Calculated properties

| Crystal | Symmetry | Case | Functional | Result |
|---|---|---|---|---|
| wurtzite CdSe | P63mc | +2.25% shear strain between [11-20] and [1-100] | DFT (PBEsol) | elastic strain energy 0.764 meV atom⁻¹; shear stress τ 0.294 GPa |
| tetragonal PbSnSTe | P4/mmm, No. 123 | P = 1.5 GPa | DFT-LDA | theoretical E_g 0.00 eV |